amorphous oxide of Ga and Zn in the atomic ratio 2:1, O atom (neighbours Ga at 1.82 Å (which has 4 O), Ga at 1.83 Å (4 O), Zn at 2.02 Å (4 O); 2.28 Å from the defect) at an O vacancy (charge +2; the missing O was bonded to 3 Ga; nearest metals Ga at 2.3 Å, Ga at 2.4 Å, Ga at 2.7 Å, Zn at 2.9 Å and Ga at 3.1 Å), broadening of 1 eV, energy axis shifted so the ZnO peak matches experiment by LAK with a full core hole on r2SCAN geometries (remark: such values missed their lab check; a learned potential made the glass; includes a lasting rearrangement of the glass) → O K-edge absorption onset at a cross section of 0.25 Mb 532.63 eV, normalized first moment of the O K-edge XAS spectrum over 528–548 eV 538.74 eV, O K-edge XAS peak position (1st of 2 peaks) 535.6 eV, O K-edge absorption peak energy (2nd of 2 peaks) 546.4 eV